First-principles data

WC predicts that CAS2 (CaAl2Si2O8) in P-3 (remark: doubtful: it includes the strain energy of another functional's geometry) has a heat of formation of -2.99 eV per atom. Experiment gives CaAl2Si2O8 (P-1) a formation enthalpy of -4227.9 kJ/mol (298 K).
AM05 predicts that strontium bismuth oxide (Sr2BiO2) in I4/mmm has an electronic DOS in a window of about ±0.2 eV centered on the Fermi energy of 0.598 states/eV per atom.
LDA predicts that TaNbN2 in P31m has a calculated energy band gap of 0.00 eV.
PBEsol gives Mg3Au2Ag intermetallic in P4/mmm a heat of formation of -0.49 eV per atom.
PBEsol gives Ti3C2 in P-3m1 (on the lattice of Zr3C2) a calculated energy band gap of 0.00 eV.
PBEsol gives CaZnAl2 intermetallic in R-3m a heat of formation of -0.15 eV per atom.
PBEsol gives MgZn3S3Se in Amm2 a lowest zone-centre optic mode frequency (negative when imaginary) of 63.93 cm⁻¹, a mean clamped-ion dielectric constant of 5.863 and a directionally averaged long-wavelength refractive index of 2.421.
SevenNet-l3i5 (machine-learned potential) gives indium iron fluoride (InFeF6) in P-1 (-1% uniaxial strain along [11-20]) a highest Γ-point phonon frequency of the simulation cell of 608.3 cm⁻¹, an E(ε) − E(0) of 0.126 meV per atom and a uniaxial stress (+ tensile, − compressive) of -0.265 GPa.
HSE06+BSE gives zinc hafnium oxide (Zn2HfO4) in C2/m a refractive index n at 589 nm with electron-hole interaction of 2.067.
rMS-RPBEl predicts that Hf2W intermetallic in I4/mmm has a heat of formation of 0.12 eV per atom.
r2SCAN predicts that CoNi3 in R-3m (+1.6% biaxial strain in the (0001) plane) has a net spin moment of 1.00 μB/atom. Measurements on unstrained Co0.25Ni0.75 (alloy, fcc, Fm-3m) find a saturation moment per atom of 0.876 μB (298 K).
BEEF-vdW gives CrMoIr8 intermetallic in P4/m a heat of formation of -0.14 eV per atom.